Computed values

Mg2SiO4 in Cmc21, Ir substitutional on Mg (4-fold site), 1-in-12 replacement by N12 (remark: doubtful: it includes the strain energy of another functional's geometry) => substitution energy 7.47 eV
α-FeSi2, Pb substitutional on Si, 1-in-16 replacement by SevenNet-0 (machine-learned potential) => substitution energy 3.13 eV
Ca3Pt8In in R3m, Cd substitutional on In, 1-in-4 replacement by GGA-PBEsol => substitution energy 0.18 eV
MgO2 in Pa-3, Ir substitutional on Mg, 1-in-8 replacement by revTPSS (remark: doubtful: it includes the strain energy of another functional's geometry) => substitution energy 6.49 eV
Pt3Cu5 in Cmmm, Cd substituting for Cu (site 1 of 3), 1 in 20 by r²SCAN => substitution energy -0.23 eV
Ta2Pt2Se5Te3 in P3m1, Br substitutional on Se (site 5 of 5), 1-in-20 replacement by rVV10 => substitution energy -0.16 eV
VPd8 in I4/mmm, Au substitutional on Pd (next to 10 Pd and 2 V), 1-in-24 replacement by r²SCAN+SOC (remark: doubtful: it includes the strain energy of another functional's geometry) => substitution energy 0.00 eV
RuSn2 in I4/mcm, Pd substitutional on Ru, 1-in-8 replacement by HSE (remark: doubtful: it includes the strain energy of another functional's geometry) => substitution energy -1.06 eV
A15 Cr3Rh, Ni substitutional on Cr, 1-in-24 replacement by HSE (remark: doubtful: the cells may differ in a second way, such as a distortion that only some of them made, so their differences needn't come from the stated change) => substitution energy -1.65 eV
La8Ge5Te in I-4, Sn substitutional on Ge (site 1 of 2), 1-in-10 replacement by MACE-MPA-0 (machine-learned potential) => substitution energy 0.22 eV
HfTaB4 in P6/mmm, Zr substitutional on Hf, 1-in-4 replacement by optB88-vdW (remark: doubtful: it includes the strain energy of another functional's geometry) => substitution energy 0.17 eV
ordered MgSe0.5Te0.5 in R3m, Bi substitutional on Se, 1-in-16 replacement by optPBE-vdW (remark: doubtful: it includes the strain energy of another functional's geometry) => substitution energy 3.28 eV
HfZr4N4 in I4/m, Ta substitutional on Hf, 1-in-4 replacement by r²SCAN => substitution energy 0.77 eV
SrSnO3 in Imma, vanadium substitutional on Sn, 1-in-6 replacement by HSE => substitution energy -2.75 eV
Ni6In2SnSb in P2, Al substitutional on In (site 2 of 2), 1-in-6 replacement by r²SCAN+rVV10+SOC (remark: doubtful: it includes the strain energy of another functional's geometry) => substitution energy -0.29 eV
Rh3Ge2 in P-3m1, Al substituting for Ge, 1 in 12 by PET-OMAD-S (machine-learned potential) => substitution energy -0.57 eV
ScNiAl in P31m, Ge substitutional on Al, 1-in-9 replacement by TM (remark: doubtful: it includes the strain energy of another functional's geometry) => substitution energy -0.76 eV
Cd4Zn4Se7Te in P3m1, Ga substituting for Cd (site 3 of 4), 1 in 12 by GGA-PBEsol => substitution energy 0.65 eV
Ti2CN in P-1, P substitutional on C (site 1 of 2), 1-in-6 replacement by r²SCAN+D3(BJ) => substitution energy 1.99 eV
Mg3Cu8In in P3m1, Sn substituting for Mg (next to 12 Cu, 1 In and 3 Mg), 1 in 9 by r²SCAN => substitution energy 0.42 eV
CaAuIn2 in Cmcm, Na substituting for Ca, 1 in 8 by r²SCAN+SOC (remark: doubtful: it includes the strain energy of another functional's geometry) => substitution energy 1.07 eV
In3GaS4Te2 in Cm, As substitutional on S (site 4 of 4), 1-in-12 replacement by r²SCAN+SOC (remark: doubtful: it includes the strain energy of another functional's geometry) => substitution energy 1.63 eV
CaLa2Se4 in P2/m, Bi substitutional on Ca, 1-in-4 replacement by BLYP (remark: doubtful: it includes the strain energy of another functional's geometry) => substitution energy 5.11 eV
Zr5Al3N in P63/mcm, S substituting for N, 1 in 4 by GGA-PBEsol => substitution energy 0.47 eV
ordered In0.5Ga0.5P in P-4m2, Si substitutional on Ga (site 3 of 3), 1-in-8 replacement by r²SCAN => substitution energy 1.50 eV
ordered GaAs0.5Sb0.5 in P1, Cd substitutional on Ga (site 4 of 4), 1-in-16 replacement by GGA-PBEsol => substitution energy 0.82 eV
Y3Fe2Ge7 in P2/m, Sb substitutional on Ge (site 4 of 4), 1-in-14 replacement by r²SCAN => substitution energy 0.42 eV
ScCu4Ga3O8 in P2/m, Si substitutional on Ga (site 3 of 3), 1-in-6 replacement by HSE (remark: doubtful: it includes the strain energy of another functional's geometry) => substitution energy 0.54 eV
CdHg6Te7 in Cm, I substitutional on Te (site 2 of 7), 1-in-21 replacement by OFR2 (remark: doubtful: it includes the strain energy of another functional's geometry) => substitution energy -0.09 eV
RuFeTe4 in P2/m, Bi substitutional on Te (3-fold site), 1-in-16 replacement by HSE => substitution energy 1.33 eV
LTO La2CuO4, Cl substitutional on O (6-fold site), 1-in-16 replacement by r²SCAN => substitution energy 2.95 eV
Mg5Rh6Cu in C2/m, Au substituting for Rh (next to 2 Cu, 6 Mg and 6 Rh), 1 in 12 by LDA (remark: doubtful: it includes the strain energy of another functional's geometry) => substitution energy -0.85 eV